Computed values

Compound  System  Functional  Remark  Reaction threshold energy from thermochemistry at 0 K [eV]
the gas-phase ion-pair formation e⁻ + PH2(CF3) → PH2⁻ + CF3⁺ + e⁻  -  CCSD(T)//ωB97X-D3(BJ)  not checked against measurements  10.89
gas-phase ion-pair formation e⁻ + i-C3F7CN → (CF3)2CCN⁺ + F⁻ + e⁻  parent molecule: heptafluoroisobutyronitrile  B2GP-PLYP-D3(BJ)//ωB97X-D3(BJ)  not checked against measurements  11.68
the gas-phase dissociative electron attachment e⁻ + PHEt → PH⁻ + C2H5  -  CCSD(T)//ωB97X-D3(BJ)  not checked against measurements  1.74
gas-phase dissociative electron attachment e⁻ + SH(NEtMe) → S(NEtMe) + H⁻  -  PBE0-D3(BJ)//ωB97X-D3(BJ)  not checked against measurements  2.20
the gas-phase dissociative ionization e⁻ + CH3Cl → CH2Cl⁺ + H + 2 e⁻  -  ωB97M-V//ωB97X-D3(BJ)  -  12.86
gas-phase dissociative electron attachment e⁻ + GeMe3(CF3) → GeMe3⁻ + CF3  -  B2GP-PLYP-D3(BJ)//ωB97X-D3(BJ)  not checked against measurements  2.36
gas-phase dissociative electron attachment e⁻ + RuCpH(CO)2 → RuH(CO)2 + Cp⁻  -  ωB97M-V//ωB97X-D3(BJ)  not checked against measurements  2.74
gas-phase ion-pair formation e⁻ + ZrEt4 → ZrEt3⁺ (rearranged) + C2H5⁻ + e⁻  -  r2SCAN-D4//ωB97X-D3(BJ)  not checked against measurements  8.04
the gas-phase dissociative ionization e⁻ + ZrI4 → ZrI3⁺ + I + 2 e⁻  -  B2GP-PLYP-D3(BJ)//ωB97X-D3(BJ)  not checked against measurements; includes a large, rough spin-orbit shift  10.87
gas-phase dissociative ionization e⁻ + Me2NNH2 → CH3NNH2⁺ + CH3 + 2 e⁻  parent molecule: 1,1-dimethylhydrazine  B2GP-PLYP-D3(BJ)//ωB97X-D3(BJ)  this method's mean absolute error is over its lab check's limit  9.61
gas-phase dissociative ionization e⁻ + MePO3H2 → PO(OH)2⁺ + CH3 + 2 e⁻  parent molecule: methylphosphonic acid  CCSD(T)//ωB97X-D3(BJ)  not checked against measurements  12.04
gas-phase dissociative electron attachment e⁻ + AlMe(NH2)2 → Al(NH2)2⁻ + CH3  -  CCSD(T)//ωB97X-D3(BJ)  not checked against measurements  2.54
CHF2CHCF3⁺ (rearranged) + F + 2e⁻ channel in the electron ionization of gas-phase CF3CHFCHF2  parent molecule: 1,1,1,2,3,3-hexafluoropropane  ωB97M-V//ωB97X-D3(BJ)  -  13.69
gas-phase dissociative electron attachment e⁻ + SiHMeCl2 → SiHCl2 + CH3⁻  -  PBE0-D3(BJ)//ωB97X-D3(BJ)  not checked against measurements  3.89
gas-phase ion-pair formation e⁻ + Ir(EtCp)(CO)2 → Ir(EtCp)(CO)⁻ + CO⁺ + e⁻  -  PBE0-D3(BJ)//ωB97X-D3(BJ)  not checked against measurements  15.53
dissociative electron capture by gaseous SnI3 to give SnI2 + I⁻  -  ωB97M-V//ωB97X-D3(BJ)  not checked against measurements  -1.97
gas-phase dissociative attachment (e + FeCl2(CO)4 → CO + FeCl2(CO)3⁻)  -  r2SCAN-D4//ωB97X-D3(BJ)  not checked against measurements  -2.20
reaction SeF2(g) + e⁻ → SeF⁺(g) + F⁻(g) + e⁻  -  CCSD(T)//ωB97X-D3(BJ)  not checked against measurements  10.00
gas-phase EI fragmentation pathway Rh(OH)2 + e⁻ → [Rh(OH)]⁺ + OH + 2e⁻  -  CCSD(T)//ωB97X-D3(BJ)  not checked against measurements; a ground state's spin is unsure  11.76
electron-impact ion-pair formation from gas-phase Co(O2CH) giving Co⁺ + O2CH⁻  -  B2GP-PLYP-D3(BJ)//ωB97X-D3(BJ)  not checked against measurements; the double hybrid and the other functionals disagree; spin-contaminated; an electronic state is unsure  7.33
production of CH3⁻ plus CO2 by dissociative attachment of a free electron to vapor-phase OAc  parent molecule: the neutral radical of the acetato ligand  PBE0-D3(BJ)//ωB97X-D3(BJ)  not checked against measurements  -0.37
the gas-phase dissociative ionization e⁻ + FeCpH(CO)2 → FeCp(CO)2 + H⁺ + 2 e⁻  -  r2SCAN-D4//ωB97X-D3(BJ)  not checked against measurements  16.30
gas-phase dissociative electron attachment e⁻ + AlMe2(dmae) → AlMe2 + dmae⁻  dmae: 2-dimethylaminoethoxo  PBE0-D3(BJ)//ωB97X-D3(BJ)  not checked against measurements  3.96
gas-phase dissociative ionization e⁻ + dmbd → CH3C(CH2)C(CH2)2⁺ + H + 2 e⁻  parent molecule: 2,3-dimethyl-1,3-butadiene  B2GP-PLYP-D3(BJ)//ωB97X-D3(BJ)  this method's mean absolute error is over its lab check's limit  11.45